DFT-PBEsol predicts that the (010) face of KHO (space group P2_1/c) (5.9-Å-thick slab) has an electron affinity of 0.95 eV.

DFT-r2SCAN predicts that the (010) face of La3PAs2 (space group Immm) (12.1-Å-thick slab) has an electron affinity of 3.70 eV.

DFT (LDA) predicts that the (001) face of rubidium trichlorostannate (RbSnCl3) (space group P2_1/m) (7.8-Å-thick slab) has an electron affinity of 2.04 eV.

DFT-r2SCAN predicts that the (110) surface of Rb2Pt3S4 (space group Fmmm) (5.5 Å film) has an electron affinity of 2.96 eV.

DFT-HSE06 gives the (10-10) surface of alpha-UO3 (space group P-3m1) (13.0 Å film) an electron affinity of 5.29 eV.

DFT-PBEsol gives the (100) surface of Ag2CdGeS4 (space group I-42m) (11.2 Å film) an electron affinity of 5.15 eV.

r2SCAN+D4 gives a 2D sheet of SrTl2O2 (space group R-3m) (3L) an electron affinity of 2.95 eV.

DFT-HSE06 predicts that the Ge_As defect in a sheet of AsP (Ge doping level: 12.5%) has an electron affinity of 4.64 eV.

DFT-PBEsol gives the (100) face of GaAl4As5 (space group I-4m2) (4.0-Å-thick slab) an electron affinity of 3.80 eV.

DFT-r2SCAN predicts that the (11-20) face of barium fluorotitanate (BaTiF6) (space group R-3m) (14.8-Å-thick slab) has an electron affinity of 4.48 eV.

HISS predicts that the (11-20) face of Na2LiCoH6 (space group P-3m1) (5.0-Å-thick slab) has an electron affinity of 1.47 eV.

DFT-r2SCAN gives the (100) surface of Pb3Sn2Se2Te3 (space group C2/m) (12.7 Å film) an electron affinity of 3.94 eV.

HSE06+D3 gives a 2D sheet of orthorhombic silicon diarsenide (space group Pbam) (3L) an electron affinity of 3.76 eV.

OFR2 predicts that the (100) surface of SrTiO3 (space group P21/m) (21.5 Å film) has an electron affinity of 1.78 eV. Experiment gives SrTiO3 (Pm-3m) an electron affinity of 3.9 eV.

DFT-HSE06 predicts that the (110) face of cubic Rb3Bi (space group Fm-3m) (12.6-Å-thick slab) has an electron affinity of 2.23 eV.

DFT-PBEsol predicts that the (11-20) face of cesium dibromoiodate(I) (CsIBr2) (space group R-3m) (6.4-Å-thick slab) has an electron affinity of 4.16 eV.